crystal & space group & system & method & result & expt. \\
\hline
Mo4As2Se11 & P3 & - & r²SCAN+D4 & density 5.45 g/cm³; energy above the convex hull of competing phases 30 meV per atom & - \\
LaTiSe3 & Cmcm & - & r2SCAN meta-GGA & density 5.89 g/cm³; energy above the convex hull of competing phases 15 meV per atom; energy of cohesion 5.08 eV atom⁻¹ & - \\
hexagonal lanthanum trichloride & - & - & r2SCAN meta-GGA & formation enthalpy -2.79 eV atom⁻¹ & formation enthalpy -1072.2 kJ/mol (298 K) \\
Li₂Mn₅Ga₅ & P3̄m1 & - & r2SCAN meta-GGA & bulk modulus 64 GPa & - \\
Fe2NiPt & P4/mmm & - & PBE with spin-orbit coupling in second variation & MAE per unit volume K (PBE) 7.92 MJ/m³; MCA energy per magnetic site calculated with the PBE functional 0.838 meV; orbital moment at the site with the largest magnetic moment (PBE) 0.066 Bohr magnetons & - \\
GaCr₃S₆ & Imm2 & - & r2SCAN meta-GGA & largest site-resolved magnetic moment 2.73 Bohr magnetons; magnetization 0.00 T; energy by which FM order is favored over the best competing order -4 meV per magnetic atom & - \\
MnFeO₂(OH)₂ & P2₁ & - & r2SCAN meta-GGA & formation enthalpy -1.57 eV atom⁻¹ & - \\
Y3S2F2 & R-3m & - & r²SCAN+rVV10 & formation enthalpy -2.90 eV atom⁻¹ & - \\
Li₁₀Pb₂O₇ & C2/m & - & r2SCAN meta-GGA & formation enthalpy -1.80 eV atom⁻¹ & - \\
Zr₂Mn₃Be & R3̄m & - & r2SCAN meta-GGA & largest site-resolved magnetic moment 3.28 Bohr magnetons; magnetization 0.00 T; abs((N_↑ − N_↓)/(N_↑ + N_↓)) at E_F 0.0 %; energy by which FM order is favored over the best competing order -59.5 meV per magnetic atom & - \\
ThNi₃Pd₂ & Cmmm & - & r2SCAN meta-GGA & formation enthalpy -0.45 eV atom⁻¹ & - \\
CuMn₂InTe₄ & I4̄2m & - & r2SCAN meta-GGA & formation enthalpy -0.47 eV atom⁻¹ & - \\
Y4Mg2RuSi3 & Immm & no spin & r2SCAN meta-GGA & formation enthalpy -0.59 eV atom⁻¹ & - \\
Fe₃B₂ & Pnma & - & DFT (PBE) & magnetic moment per atom 0.86 μB/atom & - \\
HfPdAu & P4/nmm & - & r2SCAN meta-GGA & calculated E_gap 0.00 eV & - \\
MnU₂O₆ & C2/m & - & r²SCAN+U & magnetic moment per atom 0.78 μB/atom & - \\
potassium trifluorostannate(II) & R3c & - & PBE0 & formation enthalpy -2.56 eV atom⁻¹ & - \\
TmRh₃Si₂ & Imma & - & r2SCAN meta-GGA & cell volume per atom 15.5 Å^3/atom & - \\
L10 platinum manganese & - & - & DFT (PBE) & density 14.19 g/cm³; energy above the convex hull of competing phases -129 meV per atom; energy of cohesion 5.19 eV atom⁻¹; total DOS at the Fermi energy 0.13 per eV per atom & - \\
BaSn2As2 & P-3m1 & - & HSE06 hybrid DFT & calculated E_gap 0.19 eV & - \\
SrAgTeF & P4/nmm & - & r2SCAN meta-GGA & magnetic moment per atom 0.00 μB/atom & - \\
ThPaO₂Cl₅ & Cmcm & spin-paired calculation & r2SCAN meta-GGA & bulk modulus 44 GPa & - \\
Sr2MgGe2O7 & P-421m & - & r²SCANh & magnetic moment per atom 0.00 μB/atom & - \\
ordered Na₀.₅Li₀.₅BaF₃ & Fm3̄m & - & r²SCAN0 & magnetic moment per atom 0.00 μB/atom & - \\